## SrCaFeBiO6 (space group F-43m)
GGA-PBEsol results
mass density: 6.189 g/cc
mean NN distance: 2.097 angstrom
unit-cell edge length a: 8.064 angstrom
mean distance d_avg of the 12 nearest atoms from the Sr site: 2.855 angstrom

## ordered Hf0.5Zr0.5Se2 (space group P2_1/m), -3% uniaxial strain along [100]
SevenNet-l3i5 (machine-learned potential) results
atomic volume: 23.1 Å3/atom